Calculated properties

According to r2SCAN on HSE06 geometries, an As atom occupying a N lattice site paired with a Zn atom occupying a Ga lattice site in GaN (charge 0, spin 1/2, about Cs symmetry, nucleus: Ga with 4 N at 1.93 to 1.97 Å, 3.24 Å from the atom with the most spin) (remark: the isotropic part lacks core polarization; in a test radical the isotropic part was over 25% off the all-electron value) has an isotropic hyperfine parameter a(⁶⁹Ga) of -11.8 MHz and a b(⁶⁹Ga) (axial hf term, A∥ = a + 2b) of 0.57 MHz.